Simulation summary

At the r2SCAN level, V₂Ni₉Al (space group P4/mmm) shows a calculated band gap E_g of 0.00 eV.